Simulation summary

crystal, space group, system, functional, wavenumber of the lowest-lying optical phonon at the Brillouin zone centre (negative if imaginary) [cm^-1]
AlScO₃, R3c, -, PBEsol, 236.8
In₂B₄NSb₅, P3m1, -, PET-OMAD-S (machine-learned potential), -265.6
V₂SrBaO₆, P6̄m2, -, CHGNet 0.3.0 (machine-learned potential), -113.1
Sn3Se2Te, P-3m1, -, rSCAN, -48.14
wurtzite CdSe, P6₃mc, -, LDA, 33.32
Al₂NP, P3m1, -, LDA, 149.9
ZnCdSSe, P3m1, -, PBE, 45.47
SnZrSe₄, -, "two-dimensional crystal, both in-plane lattice constants changed by +3%", r2SCAN, 21.78
HfPbCSn, P3m1, -, SevenNet-0 (machine-learned potential), -28.47
Al4AsP3, P-43m, +0.75% biaxial strain in the (111) plane, GFN1-xTB (tight binding), 98.88
CrTiCN, R3m, -, PET-OMat-S (machine-learned potential), 138.2
Ba2AgAuBi2, P-6m2, -, LDA, 17.15